Calculated properties

ZnIr2Hf (No. 225)
functional: SCAN
formation energy from the elements: -0.83 eV per atom

AlGaIn2P3Sb (No. 8)
functional: SG4
formation energy from the elements: -0.17 eV per atom

ordered Sn0.2Ge0.1Si0.7 (No. 160)
functional: PET-OMAD-S (machine-learned potential)
formation energy from the elements: 0.11 eV per atom

ordered PbGe0.5Sn0.5 (No. 25)
functional: SCAN
remark: doubtful: it includes the strain energy of another functional's geometry
formation energy from the elements: 0.11 eV per atom

LiNa3Cs2SbAs (No. 6)
functional: DFT (PBEsol)
formation energy from the elements: -0.42 eV per atom

MgPt4Ba (No. 216)
functional: DFT-LDA
formation energy from the elements: -0.57 eV per atom

In2CuAsTe2 (No. 119)
functional: DFT (PBEsol)
formation energy from the elements: -0.22 eV per atom

In2GeS (R-3m)
functional: r2SCAN+SOC
formation energy from the elements: -0.20 eV per atom

In5N2PSbAs (No. 8)
functional: DFT (PBEsol)
formation energy from the elements: 0.07 eV per atom

ordered Zr1.5Ti0.5N (No. 38)
functional: vdW-DF
formation energy from the elements: -1.38 eV per atom

LaRu2Zn2C (P4/mmm)
functional: DFT-LDA
remark: doubtful: it includes the strain energy of another functional's geometry
formation energy from the elements: -0.27 eV per atom

CaLaIrCu (Amm2)
functional: r2SCAN meta-GGA
formation energy from the elements: -0.45 eV per atom

SnPbO3 (R3)
functional: SevenNet-0 (machine-learned potential)
formation energy from the elements: -1.25 eV per atom

Ni3ScMg2 (No. 123)
functional: RPA@r2SCAN
formation energy from the elements: -0.25 eV per atom

IrRu2Si3 (No. 123)
functional: r2SCAN-L
formation energy from the elements: -0.37 eV per atom

Pt2CuAl (I4/mmm)
functional: HSE06 hybrid DFT
formation energy from the elements: -0.87 eV per atom

Al3RhMg2 (No. 166)
functional: DFT (PBEsol)
formation energy from the elements: -0.41 eV per atom

Hf3MgC (No. 221)
functional: DFT-LDA
formation energy from the elements: -0.34 eV per atom

CaMgGa3 (I-4m2)
functional: DFT-LDA
remark: doubtful: it includes the strain energy of another functional's geometry
formation energy from the elements: -0.42 eV per atom

Al3Pt (No. 221)
functional: DFT (PBEsol)
formation energy from the elements: -0.47 eV per atom

SnZnCu2S2Se2 (No. 42)
functional: r2SCAN meta-GGA
formation energy from the elements: -0.52 eV per atom

TiZrSi (No. 189)
functional: r2SCAN meta-GGA
formation energy from the elements: -0.85 eV per atom

Ga2Co3B2 (No. 65)
functional: PET-OMat-S (machine-learned potential)
formation energy from the elements: -0.21 eV per atom

GaInBa6O10 (No. 121)
functional: r2SCAN meta-GGA
formation energy from the elements: -2.40 eV per atom

Mo3NbTaTi (No. 35)
functional: DFT (PBEsol)
formation energy from the elements: -0.08 eV per atom

Sn2Cd3STe4 (R3m)
functional: AM05
remark: doubtful: it includes the strain energy of another functional's geometry
formation energy from the elements: -0.27 eV per atom

SrAg2GeCl6 (No. 146)
functional: DFT-LDA
remark: doubtful: it includes the strain energy of another functional's geometry
formation energy from the elements: -1.25 eV per atom

In2Ga3S2 (No. 166)
functional: DFT (PBEsol)
formation energy from the elements: -0.06 eV per atom

NbCrBa2O6 (No. 225)
functional: MS1
remark: not the ground state
formation energy from the elements: -2.92 eV per atom

Ir2CoV3 (No. 12)
functional: HSE06 hybrid DFT
formation energy from the elements: -0.33 eV per atom

SnSc4Se7 (P-3m1)
functional: r2SCAN+rVV10
formation energy from the elements: -1.65 eV per atom

BaMgCu2P2 (P-3m1)
functional: DFT (PBEsol)
formation energy from the elements: -0.64 eV per atom